{"compound": "h-BN", "space_group": "P63/mmc", "system": "Si on B's site next to a vacancy of N, at the measured lattice, charge -1, spin 1/2, about C2 symmetry", "method": "DD-PBE0 on HSE06 geometries", "summed spin population Σρ(B) [electrons]": 0.44, "summed spin population Σρ(N) [electrons]": 0.18, "summed spin population Σρ(Si) [electrons]": 0.38}